Calculated properties

In experiments on GeMn2O4 (δ, Sr2PbO4 type, Pbam), the density is 5.68 g/cm³ (X-ray density). At the r2SCAN+U level, GeMn₂O₄ (space group I4̄) shows a density of 4.10 g/cc.
At the DFT (r2SCAN) level, BaAuInO4 (space group P-4) shows a density of 7.63 g/cc, an energy above the lowest-energy combination of other phases of 74 meV/atom and an E_coh of 4.37 eV/atom.
Experiment gives VO2 (P21/c) a density of 4.65 g/cm³ (specific gravity). At the r2SCAN+U level, VO2(M1) (space group P21/c) shows a density of 4.64 g/cc and an energy above the lowest-energy combination of other phases of -9 meV/atom.
According to DFT (r2SCAN), BeCd₃Cr₈S₁₆ (space group P6₃mc) has a density of 4.04 g/cc, an energy above the lowest-energy combination of other phases of 16 meV/atom and an E_coh of 3.96 eV/atom.
According to r2SCAN+rVV10, Bi₂S₅Si (space group P1̄) has a density of 5.22 g/cc, an energy above the lowest-energy combination of other phases of 25 meV/atom and an E_coh of 3.70 eV/atom.
At the DFT (r2SCAN) level, CaMg₃Nb₅ (space group P2₁/m) shows a density of 4.97 g/cc, an energy above the lowest-energy combination of other phases of 62 meV/atom, an E_coh of 4.36 eV/atom and a N(EF) of 0.94 per eV per atom.
Measurements on CoFe2O4 (inverse spinel, Fd-3m) find a density of 5.29 g/cm³ (298 K, X-ray density). At the r2SCAN+U level, CoFe2O4 (space group Imma) shows a density of 5.26 g/cc and an energy above the lowest-energy combination of other phases of -31 meV/atom.
According to r2SCAN+U, GaO₆Ti₃ (space group P1̄) has a density of 4.19 g/cc, an energy above the lowest-energy combination of other phases of 34 meV/atom and a N(EF) of 0.09 per eV per atom.
At the DFT (r2SCAN) level, B₂Be₃Si (space group Pn3̄m) shows a density of 2.49 g/cc, an E_coh of 4.76 eV/atom and a N(EF) of 0.055 per eV per atom.
According to DFT (r2SCAN), AlFe₄GeSi₃ (space group P4mm) has a density of 6.59 g/cc, an energy above the lowest-energy combination of other phases of 62 meV/atom, an E_coh of 4.66 eV/atom and a N(EF) of 0.19 per eV per atom.
At the r2SCAN+rVV10 level, Ag₂BiGeO₅ (space group P1̄) shows a density of 7.98 g/cc, an energy above the lowest-energy combination of other phases of 28 meV/atom and an E_coh of 4.09 eV/atom.
According to r2SCAN+rVV10, O₆Sb₂TiZn (space group R3) has a density of 5.01 g/cc, an energy above the lowest-energy combination of other phases of 56 meV/atom and an E_coh of 4.95 eV/atom.